1. ordered PdTe0.5Se1.5 (Pc), -1.5% equibiaxial strain in (010): rev-vdW-DF2 density of states N(E) averaged over approximately EF ± 0.4 eV 0.578 states/eV per atom, strain energy 2.511 meV atom⁻¹, mean biaxial stress (tension positive) -1.222 GPa
2. TaMoFe4 (P-3m1): r2SCAN meta-GGA density of states N(E) averaged over approximately EF ± 0.4 eV 0.988 states/eV per atom, DOS spin polarization near EF -2.03 %, largest atomic spin magnetic moment 2.340 μB
3. Cu8In3Sn (R3m): DFT (PBEsol) density of states N(E) averaged over approximately EF ± 0.4 eV 0.245 states/eV per atom
4. pyrite-type iridium dioxide, external pressure of 20 GPa: optB86b-vdW density of states N(E) averaged over approximately EF ± 0.4 eV 0.600 states/eV per atom
5. ZnAu6Sc (C2/m), P4/mmm ordering: AM05 density of states N(E) averaged over approximately EF ± 0.4 eV 0.484 states/eV per atom
6. Mo2TaSi3C6 (P3m1): r2SCAN meta-GGA density of states N(E) averaged over approximately EF ± 0.4 eV 0.301 states/eV per atom
7. Co8WTiTa2 (P-4m2), external pressure of 8 GPa: DFT (PBEsol) density of states N(E) averaged over approximately EF ± 0.4 eV 1.421 states/eV per atom, DOS spin polarization near EF -5.30 %, largest atomic spin magnetic moment 0.182 μB
8. Mo4IrRhAl6 (P-3m1): DFT (PBEsol) density of states N(E) averaged over approximately EF ± 0.4 eV 0.516 states/eV per atom
9. BiSn2Pd8 (C2/m): DFT (PBEsol) density of states N(E) averaged over approximately EF ± 0.4 eV 0.475 states/eV per atom
10. VCoGe (Pnma): MGGAC (remark: doubtful: the average over energy may be far from the value at the Fermi level itself, and can even change the other way) density of states N(E) averaged over approximately EF ± 0.4 eV 0.733 states/eV per atom
11. Si7C5Ge2 (R3m), at 2 GPa: GFN1-xTB (tight binding) density of states N(E) averaged over approximately EF ± 0.4 eV 0.289 states/eV per atom
12. Al4Zr5 (P6_3/mcm): HSE06 hybrid DFT density of states N(E) averaged over approximately EF ± 0.4 eV 0.599 states/eV per atom
13. GaV2S4 (I4_1/amd), -1% [110] uniaxial strain: DFT (PBEsol) density of states N(E) averaged over approximately EF ± 0.4 eV 0.602 states/eV per atom, largest atomic spin magnetic moment 1.788 μB, strain energy 0.204 meV atom⁻¹, axial stress under uniaxial loading (tensile positive) -0.726 GPa
14. ReNb2ZrS8 (P3m1): vdW-DF2 density of states N(E) averaged over approximately EF ± 0.4 eV 0.603 states/eV per atom
15. Sr3Ta2TiO9 (P-3m1), -2.4% uniaxial strain along [11-20], other dimensions held: mBEEF density of states N(E) averaged over approximately EF ± 0.4 eV 0.223 states/eV per atom, strain energy 8.029 meV atom⁻¹, axial stress under uniaxial loading (tensile positive) -7.940 GPa
16. MnGaLi2Se4 (P2/m), antiferromagnetic order between adjacent (001) planes: DFT-LDA density of states N(E) averaged over approximately EF ± 0.4 eV 0.347 states/eV per atom, largest atomic spin magnetic moment 3.531 μB